Task: estimate the HSE06 result for Ge_Ta in rhombohedral TaBa₃NaO₆ [#167] (1 in 4).
Answer: substitution energy 7.8 eV

Q: What does HSE06 give for a (11-20) film of Rb4BeP2 (about 9 Å thick (on the ordered crystal's own axes))?
A: The theoretical VBM–CBM gap is 0.8 eV.

Task: estimate the mBEEF result for orthorhombic AuAgBaF₁₂ [#25] (remark: doubtful: it includes the strain energy of another functional's geometry).
Answer: ΔH_mix relative to BaAu₂F₁₂ (P4̄m2) and BaAg₂F₁₂ (P4̄m2) -0.874 meV atom⁻¹

Q: What does PBEsol give for tetragonal AlTa₄Ge [#124]?
A: The electronic density of states near the Fermi level (within about 0.4 eV) is 0.605 states/eV per atom.

Q: What does HISS give for neutral Sn_Hf (13-fold site) in hexagonal Sn₂RhHf₆ [#189] (27-atom cell)?
A: The electronic density of states near the Fermi level (within about 0.4 eV) is 0.527 states/eV per atom.

Q: What does PBEsol give for tetragonal Sn₄AuNi [#123]?
A: The bulk modulus B_0 is 84 GPa.

Task: estimate the PET-OMat-S (machine-learned potential) result for Mo_V in tetragonal W₂VGeSi₅ [#107] (1 in 4).
Answer: substitution energy -0.2 eV

Task: estimate the PBEsol result for Nb_Si in tetragonal HfCo₂Si₂ [#139] (1 in 10).
Answer: substitution energy 3.8 eV

Q: What does PBEsol give for a (001)-oriented surface of monoclinic magnesium metavanadate [#15] (8.1 Å film)?
A: The E_vac − E_VBM is 8.2 eV.

Q: What does r²SCAN-L give for S_Br in monoclinic BaH₂O₇Br₂ [#15] (1 in 4) (remark: doubtful)?
A: The theoretical widest DOS gap near the Fermi level E_F is 1.869 eV.

Q: What does HSE06 give for a (010)-oriented surface of monoclinic Be₂MgSe₃ [#9] (17.3 Å film)?
A: The mean NN distance is 2.261 Å, the film thickness (nucleus to nucleus) is 15.64 Å and the closest atom–atom distance is 2.133 Å.

Task: estimate the GAM result for monoclinic Bi₂CeLi₃ [#12].
Answer: theoretical VBM–CBM gap 0.0 eV